Simulation summary

Calculations on Ta2S8At in I422 with r2SCAN+rVV10 yield a volume per atom of 24 Å³/atom.